DFT results

Q: What does r2SCAN+D4 give for the Ga3AlP3Sb(11-20) surface (#160) (9.9 Å film)?
A: The CBM depth below vacuum is 4.27 eV.

Task: estimate the r2SCAN result for the (11-20) surface of BaPdO3 (P63mc) (11.3 Å film).
Answer: CBM depth below vacuum 3.57 eV

Q: What does r2SCAN give for the KGaH2(001) surface (#63) (4.5 Å film)?
A: The CBM depth below vacuum is 1.61 eV.

Q: What does PBEsol+D3(BJ) give for a 2D form of ordered Mg0.5Cd0.5I2 (#10) (2 layers)?
A: The CBM depth below vacuum is 4.20 eV.

Task: estimate the r2SCAN result for the NaBaAgSnSe4(100) surface (#82) (14.8 Å film).
Answer: CBM depth below vacuum 4.06 eV

Task: estimate the HSE12 result for a (11-20) film of Ga4N3P (about 8 Å thick (on the ordered crystal's own axes), with Sb for the outermost P).
Answer: CBM depth below vacuum 3.72 eV

Task: estimate the SCAN result for the LiO2(001) surface (#61) (11.0 Å film).
Answer: CBM depth below vacuum 4.68 eV

Q: What does PBEsol give for the tetragonal CsAuBr3 perovskite(100) surface (#139) (3.8 Å film)?
A: The CBM depth below vacuum is 5.20 eV.

Q: What does r2SCAN give for the (100) surface of ZnTa2O6 (Imm2) (8.4 Å film)?
A: The CBM depth below vacuum is 3.48 eV.

Experiment gives BaTiO3 (P4mm) an electron affinity of 3.82 eV.
Q: What does HSE06 give for the BaTiO3(001) surface (#11) (12.6 Å film)?
A: The CBM depth below vacuum is 0.96 eV.

Task: estimate the r2SCAN result for the InGa3PAs3(010) surface (#1) (8.1 Å film).
Answer: CBM depth below vacuum 3.88 eV

Q: What does HSEsol give for the TaOsSb(110) surface (#216) (10.9 Å film)?
A: The CBM depth below vacuum is 4.18 eV.

Task: estimate the r2SCAN result for the LaY3S6(010) surface (#11) (6.0 Å film).
Answer: CBM depth below vacuum 3.62 eV

Q: What does r2SCAN+rVV10 give for the (001) surface of CrSbS3 (Pnma) (6.3 Å film)?
A: The CBM depth below vacuum is 3.97 eV.

Task: estimate the optB86b-vdW result for the ordered InP0.5As0.5(010) surface (#26) (7.3 Å film).
Answer: CBM depth below vacuum 4.15 eV

Task: estimate the rev-vdW-DF2 result for a 2D form of PtSSe (#6) (1 layer).
Answer: CBM depth below vacuum 4.47 eV